First-principles data

NaFeAlF6 (Imma, No. 74) was studied in PBE+U, where its formation energy per atom equals -3.2 eV atom⁻¹.

BaAu2 (P6/mmm, No. 191) was studied in PBEsol, where its formation energy per atom equals -0.7 eV atom⁻¹.

Li2RhGa (F-43m, No. 216) was studied in r2SCAN, where its formation energy per atom equals -0.5 eV atom⁻¹.

Within LDA, anti-CdCl2-type caesium oxide (R-3m, No. 166) (remark: doubtful: it includes the strain energy of another functional's geometry) is found to have a formation energy per atom of -1.3 eV atom⁻¹. Measurements on it find a formation enthalpy of -82.7 kcal/mol (298 K).

wurtzite aluminium phosphide was studied in SCAN, where its formation energy per atom equals -0.7 eV atom⁻¹. Measurements on AlP (cubic, F-43m) find a formation enthalpy of -164.4 kJ/mol (298 K).

Within PBEsol, Ba2ScTaO6 (Pmm2, No. 25) (remark: doubtful: it includes the strain energy of another functional's geometry) is found to have a formation energy per atom of -3.2 eV atom⁻¹.

Within PBEsol, HfTaN2 (P-6m2, No. 187) is found to have a formation energy per atom of -1.6 eV atom⁻¹.

Within revPBE+D3(BJ), K3Ca2Cl7 (I4/mmm, No. 139) is found to have a formation energy per atom of -2.4 eV atom⁻¹.

NaMgHBr2 (P2/m, No. 10) was studied in PW91 (remark: doubtful: it includes the strain energy of another functional's geometry), where its formation energy per atom equals -1.1 eV atom⁻¹.

Ni15Al4Ge (P4/mmm) was studied in PBE, where its formation energy per atom equals -0.4 eV atom⁻¹.

PbSi5C5Sn (Pm, No. 6) was studied in PBEsol, where its formation energy per atom equals 0.2 eV atom⁻¹.

Sn2Ge3SSe4 (Cm, No. 8) was studied in LDA, where its formation energy per atom equals -0.4 eV atom⁻¹.

Ti2Mo2VN5 (I4mm, No. 107) was studied in PET-OMat-S (machine-learned potential), where its formation energy per atom equals -1.0 eV atom⁻¹.

MgNbPBr (Pmm2) was studied in WC (remark: doubtful: it includes the strain energy of another functional's geometry), where its formation energy per atom equals -0.2 eV atom⁻¹.

Cd3ZnSe4 (P3m1, No. 156) was studied in LDA (remark: doubtful: it includes the strain energy of another functional's geometry), where its formation energy per atom equals -0.5 eV atom⁻¹.

Sn2BrI3 (P3m1) was studied in PBE+D3(BJ), where its formation energy per atom equals -0.9 eV atom⁻¹.

TiRuWN3 (Pm, No. 6) was studied in r2SCAN+rVV10 (remark: doubtful: it includes the strain energy of another functional's geometry), where its formation energy per atom equals -0.6 eV atom⁻¹.

Within SCAN, TiBiFe2O6 (R3, No. 146) (remark: not the ground state; doubtful: it includes the strain energy of another functional's geometry) is found to have a formation energy per atom of -2.0 eV atom⁻¹.

Within PBEsol, spinel cadmium indium selenide is found to have a formation energy per atom of -0.5 eV atom⁻¹.

CaMg4Zr (P-6m2, No. 187) was studied in LAK (remark: doubtful: it includes the strain energy of another functional's geometry), where its formation energy per atom equals 0.0 eV atom⁻¹.

Within PBEsol, Li2Zn (P6/mmm, No. 191) is found to have a formation energy per atom of -0.1 eV atom⁻¹.

Within PBEsol, ZrTiSiGe (Pmmm, No. 47) is found to have a formation energy per atom of -0.6 eV atom⁻¹.

Within PBE, ZrSiCSn (P3m1, No. 156) (remark: doubtful: the cell's symmetry or starting geometry may have kept it from a lower structure) is found to have a formation energy per atom of 0.5 eV atom⁻¹.

Within PBEsol, VSiC2 (P3m1, No. 156) (remark: doubtful: it includes the strain energy of another functional's geometry) is found to have a formation energy per atom of 0.1 eV atom⁻¹.

Within r2SCAN, scandia (R-3c, No. 167) (remark: doubtful: it includes the strain energy of another functional's geometry) is found to have a formation energy per atom of -3.9 eV atom⁻¹. Experimentally, Sc2O3 (cubic, Ia-3) has a formation enthalpy of -1909 kJ/mol.

Within PBEsol, SnSi6Ge7 (R3m, No. 160) is found to have a formation energy per atom of 0.0 eV atom⁻¹.

Within PBEsol, Zn6S4SeTe (P3m1, No. 156) is found to have a formation energy per atom of -0.7 eV atom⁻¹.

Within PBE, HfSi3O8 (C2, No. 5) is found to have a formation energy per atom of -2.9 eV atom⁻¹.

FeCoB2 (Pmn2_1, No. 31) was studied in MACE-MPA-0 (machine-learned potential), where its formation energy per atom equals -0.4 eV atom⁻¹.

Within PBE+U, Ta3NbV4O20 (Pm, No. 6) is found to have a formation energy per atom of -2.9 eV atom⁻¹.

Within AM05, Ta2PSbS2 (Cm, No. 8) is found to have a formation energy per atom of -0.7 eV atom⁻¹.

Ga4AlP5 (R3m) was studied in PET-MAD-S 1.6 (machine-learned potential), where its formation energy per atom equals -0.6 eV atom⁻¹.